Calculated properties

B2GP-PLYP-D3(BJ)//ωB97X-D3(BJ) gives the dissociative (e,2e) ionization of gas-phase GeCl4(NH3) to NH3⁺ and neutral GeCl4 (remark: not checked against measurements) a 0 K thermochemical threshold energy of 10.18 eV.